compound  space group  case  functional  result
Ni3(AsO4)2  P-1, triclinic  300 K  r2SCAN+U  cubic anharmonic force as a percentage of the harmonic force at classical thermal displacements 15; 4ph percentage of the scattering rate of heat-carrying modes 13; coherence contribution to lattice thermal conductivity in percent 8
Zn2Sn2Sb3As  C2, monoclinic  600 K  r2SCAN+rVV10  cubic anharmonic force as a percentage of the harmonic force at classical thermal displacements 27; 4ph percentage of the scattering rate of heat-carrying modes 21; coherence contribution to lattice thermal conductivity in percent 3
antifluorite Mg2Si  -  300 K  r2SCAN  cubic anharmonic force as a percentage of the harmonic force at classical thermal displacements 20; 4ph percentage of the scattering rate of heat-carrying modes 9; coherence contribution to lattice thermal conductivity in percent 1
ilmenite-type ZnGeO3  R-3  at 300 K  r2SCAN  cubic anharmonic force as a percentage of the harmonic force at classical thermal displacements 12; 4ph percentage of the scattering rate of heat-carrying modes 11; coherence contribution to lattice thermal conductivity in percent 4
NiCo5O12  P-1  at 300 K  r2SCAN+U+rVV10  cubic anharmonic force as a percentage of the harmonic force at classical thermal displacements 12; 4ph percentage of the scattering rate of heat-carrying modes 5
MnOF  Imma, orthorhombic  300 K  r2SCAN+U  cubic anharmonic force as a percentage of the harmonic force at classical thermal displacements 17; 4ph percentage of the scattering rate of heat-carrying modes 14; coherence contribution to lattice thermal conductivity in percent 3
Sr4NiO6  R-3c, rhombohedral  300 K  r2SCAN+U  cubic anharmonic force as a percentage of the harmonic force at classical thermal displacements 15; 4ph percentage of the scattering rate of heat-carrying modes 4; coherence contribution to lattice thermal conductivity in percent 9
HoVO4  I41/a  at 600 K  r2SCAN  cubic anharmonic force as a percentage of the harmonic force at classical thermal displacements 20; 4ph percentage of the scattering rate of heat-carrying modes 6; coherence contribution to lattice thermal conductivity in percent 15
AgMg2GaSe4  I-42m, tetragonal  300 K  r2SCAN+rVV10  cubic anharmonic force as a percentage of the harmonic force at classical thermal displacements 22; 4ph percentage of the scattering rate of heat-carrying modes 24; coherence contribution to lattice thermal conductivity in percent 4
Ga2S3  I41md  at 300 K  r2SCAN+rVV10  cubic anharmonic force as a percentage of the harmonic force at classical thermal displacements 18; 4ph percentage of the scattering rate of heat-carrying modes 21; coherence contribution to lattice thermal conductivity in percent 2
Ca4SnS5  I4, tetragonal  300 K  r2SCAN  cubic anharmonic force as a percentage of the harmonic force at classical thermal displacements 19; 4ph percentage of the scattering rate of heat-carrying modes 13; coherence contribution to lattice thermal conductivity in percent 11
V2O3(SeO4)2  C2/c, monoclinic  300 K  r2SCAN  cubic anharmonic force as a percentage of the harmonic force at classical thermal displacements 15; 4ph percentage of the scattering rate of heat-carrying modes 11; coherence contribution to lattice thermal conductivity in percent 15
CaCuVTe3  P21/m, monoclinic  300 K  r2SCAN+rVV10  cubic anharmonic force as a percentage of the harmonic force at classical thermal displacements 24; 4ph percentage of the scattering rate of heat-carrying modes 17; coherence contribution to lattice thermal conductivity in percent 14
BaMo2O4(PO4)2  P21/c  at 600 K  r2SCAN  cubic anharmonic force as a percentage of the harmonic force at classical thermal displacements 19; 4ph percentage of the scattering rate of heat-carrying modes 21; coherence contribution to lattice thermal conductivity in percent 35
anatase HfO2  I41/amd  at 600 K  r2SCAN  cubic anharmonic force as a percentage of the harmonic force at classical thermal displacements 18; 4ph percentage of the scattering rate of heat-carrying modes 14; coherence contribution to lattice thermal conductivity in percent 6
Ba5Sb4  Cmce  at 300 K  r2SCAN+rVV10  cubic anharmonic force as a percentage of the harmonic force at classical thermal displacements 22; 4ph percentage of the scattering rate of heat-carrying modes 6; coherence contribution to lattice thermal conductivity in percent 15